Crystal, Space group, Functional, Result
ordered CuGa0.5Al0.5Se2, I-4, PET-OMat-S+D3(BJ) (machine-learned potential), volume 22 Å³/atom
MoNiSi, F-43m, PBEsol, formation energy 0.0 eV/atom